Simulation summary

r²SCAN run on Fe4Ni18AlB6 [#44] finished: compression modulus = 226 GPa